DFT results

copper zinc vanadium oxide (CuZn2V2O8) (space group P-1) | r2SCAN+U (remark: without scattering by spins) | r2SCAN+U phonon thermal conductivity in the a direction at 300 K from Boltzmann transport theory: 7.00 W/m·K | lattice thermal conductivity along the b axis at 300 K (BTE, r2SCAN+U): 5.96 W/m·K | r²SCAN+U Boltzmann transport lattice thermal conductivity κ_lat along [001] at 300 K: 4.56 W/m·K | maximum directional κ_L at 300 K from the r2SCAN+U phonon Boltzmann transport equation: 7.51 W/m·K | average κ_L at 300 K without isotope scattering (r2SCAN+U, phonon BTE): 5.82 W/m·K
scandium chromium chloride (ScCrCl6) (space group P-31c) | r2SCAN+U+rVV10 (remark: without scattering by spins) | r2SCAN+U phonon thermal conductivity in the a direction at 300 K from Boltzmann transport theory: 4.74 W/m·K | lattice thermal conductivity along the b axis at 300 K (BTE, r2SCAN+U): 4.74 W/m·K | r²SCAN+U Boltzmann transport lattice thermal conductivity κ_lat along [001] at 300 K: 0.87 W/m·K | average κ_L at 300 K without isotope scattering (r2SCAN+U, phonon BTE): 3.50 W/m·K | lattice thermal conductivity along the most conductive direction at 300 K (dispersion-corrected r2SCAN+U): 4.74 W/m·K
fingerite (Cu11V6O26) | r2SCAN+U (remark: without scattering by spins) | r2SCAN+U phonon thermal conductivity in the a direction at 300 K from Boltzmann transport theory: 2.08 W/m·K | lattice thermal conductivity along the b axis at 300 K (BTE, r2SCAN+U): 1.62 W/m·K | r²SCAN+U Boltzmann transport lattice thermal conductivity κ_lat along [001] at 300 K: 2.63 W/m·K | maximum directional κ_L at 300 K from the r2SCAN+U phonon Boltzmann transport equation: 2.71 W/m·K | average κ_L at 300 K without isotope scattering (r2SCAN+U, phonon BTE): 2.07 W/m·K
CaNi(CO3)2 (space group R-3) | r2SCAN+U (remark: without scattering by spins) | r2SCAN+U phonon thermal conductivity in the a direction at 300 K from Boltzmann transport theory: 7.32 W/m·K | lattice thermal conductivity along the b axis at 300 K (BTE, r2SCAN+U): 7.32 W/m·K | r²SCAN+U Boltzmann transport lattice thermal conductivity κ_lat along [001] at 300 K: 6.06 W/m·K | maximum directional κ_L at 300 K from the r2SCAN+U phonon Boltzmann transport equation: 7.32 W/m·K | average κ_L at 300 K without isotope scattering (r2SCAN+U, phonon BTE): 6.94 W/m·K
beta-CuB4O7 | r2SCAN+U (remark: without scattering by spins) | r2SCAN+U phonon thermal conductivity in the a direction at 300 K from Boltzmann transport theory: 22.80 W/m·K | lattice thermal conductivity along the b axis at 300 K (BTE, r2SCAN+U): 27.45 W/m·K | r²SCAN+U Boltzmann transport lattice thermal conductivity κ_lat along [001] at 300 K: 34.05 W/m·K | maximum directional κ_L at 300 K from the r2SCAN+U phonon Boltzmann transport equation: 34.05 W/m·K | average κ_L at 300 K without isotope scattering (r2SCAN+U, phonon BTE): 28.84 W/m·K
calcium manganese oxide (Ca2Mn3O8) (space group C2/m) | r2SCAN+U (remark: without scattering by spins) | r2SCAN+U phonon thermal conductivity in the a direction at 300 K from Boltzmann transport theory: 13.18 W/m·K | lattice thermal conductivity along the b axis at 300 K (BTE, r2SCAN+U): 18.70 W/m·K | r²SCAN+U Boltzmann transport lattice thermal conductivity κ_lat along [001] at 300 K: 21.16 W/m·K | maximum directional κ_L at 300 K from the r2SCAN+U phonon Boltzmann transport equation: 21.19 W/m·K | average κ_L at 300 K without isotope scattering (r2SCAN+U, phonon BTE): 17.59 W/m·K
tetragonal Sr2NiMoO6 | r2SCAN+U (remark: without scattering by spins) | r2SCAN+U phonon thermal conductivity in the a direction at 300 K from Boltzmann transport theory: 2.52 W/m·K | lattice thermal conductivity along the b axis at 300 K (BTE, r2SCAN+U): 2.52 W/m·K | r²SCAN+U Boltzmann transport lattice thermal conductivity κ_lat along [001] at 300 K: 3.04 W/m·K | maximum directional κ_L at 300 K from the r2SCAN+U phonon Boltzmann transport equation: 3.04 W/m·K | average κ_L at 300 K without isotope scattering (r2SCAN+U, phonon BTE): 2.71 W/m·K
spinel CoFe2O4 | r2SCAN+U (remark: without scattering by spins) | r2SCAN+U phonon thermal conductivity in the a direction at 300 K from Boltzmann transport theory: 22.41 W/m·K | lattice thermal conductivity along the b axis at 300 K (BTE, r2SCAN+U): 22.41 W/m·K | r²SCAN+U Boltzmann transport lattice thermal conductivity κ_lat along [001] at 300 K: 22.41 W/m·K | maximum directional κ_L at 300 K from the r2SCAN+U phonon Boltzmann transport equation: 22.41 W/m·K | average κ_L at 300 K without isotope scattering (r2SCAN+U, phonon BTE): 22.46 W/m·K; vs lab value: thermal conductivity 6.28 W/(m K) (inverse spinel, 298 K, approximate value), thermal conductivity 6.28 W/(m K) (inverse spinel, 298 K, approximate)
Bi2NiMnO6 (space group C2/c) | r2SCAN+U (remark: without scattering by spins) | r2SCAN+U phonon thermal conductivity in the a direction at 300 K from Boltzmann transport theory: 2.57 W/m·K | lattice thermal conductivity along the b axis at 300 K (BTE, r2SCAN+U): 2.48 W/m·K | r²SCAN+U Boltzmann transport lattice thermal conductivity κ_lat along [001] at 300 K: 2.45 W/m·K | maximum directional κ_L at 300 K from the r2SCAN+U phonon Boltzmann transport equation: 2.58 W/m·K | average κ_L at 300 K without isotope scattering (r2SCAN+U, phonon BTE): 2.49 W/m·K
Ni2SiO4 (space group Pnma) | r2SCAN+U (remark: without scattering by spins) | r2SCAN+U phonon thermal conductivity in the a direction at 300 K from Boltzmann transport theory: 8.70 W/m·K | lattice thermal conductivity along the b axis at 300 K (BTE, r2SCAN+U): 12.98 W/m·K | r²SCAN+U Boltzmann transport lattice thermal conductivity κ_lat along [001] at 300 K: 15.61 W/m·K | maximum directional κ_L at 300 K from the r2SCAN+U phonon Boltzmann transport equation: 15.61 W/m·K | average κ_L at 300 K without isotope scattering (r2SCAN+U, phonon BTE): 12.68 W/m·K
MnBO3 (space group C2/c) | r2SCAN+U (remark: without scattering by spins) | r2SCAN+U phonon thermal conductivity in the a direction at 300 K from Boltzmann transport theory: 12.37 W/m·K | lattice thermal conductivity along the b axis at 300 K (BTE, r2SCAN+U): 20.89 W/m·K | r²SCAN+U Boltzmann transport lattice thermal conductivity κ_lat along [001] at 300 K: 8.59 W/m·K | maximum directional κ_L at 300 K from the r2SCAN+U phonon Boltzmann transport equation: 20.89 W/m·K | average κ_L at 300 K without isotope scattering (r2SCAN+U, phonon BTE): 15.63 W/m·K
copper chromium oxide (CuCrO4) (space group P-1) | r2SCAN+U (remark: without scattering by spins) | r2SCAN+U phonon thermal conductivity in the a direction at 300 K from Boltzmann transport theory: 3.77 W/m·K | lattice thermal conductivity along the b axis at 300 K (BTE, r2SCAN+U): 3.96 W/m·K | r²SCAN+U Boltzmann transport lattice thermal conductivity κ_lat along [001] at 300 K: 3.19 W/m·K | maximum directional κ_L at 300 K from the r2SCAN+U phonon Boltzmann transport equation: 6.69 W/m·K | average κ_L at 300 K without isotope scattering (r2SCAN+U, phonon BTE): 4.44 W/m·K